Task: estimate the r²SCAN result for cubic yttrium oxide in Ia-3, No. 206.
Answer: net spin moment 0.0 μB per atom

Task: estimate the r²SCAN result for Sr8ScHfV6O24 in Pm-3m.
Answer: volume per atom 12 A^3/atom

Q: What does r²SCAN+rVV10 give for HfSn$_2$O$_6$ in Pbcn, No. 60?
A: The E$_{form}$ is -2.6 eV per atom.

Q: What does r²SCAN+rVV10 give for HgGeSb$_2$ in I-42d, No. 122?
A: The theoretical density is 6.92 g/cm^3, the formation energy with respect to competing phases is 97 meV per atom, the E$_{coh}$ per atom is 2.50 eV per atom and the density of states at the Fermi energy is 0.02 per eV per atom.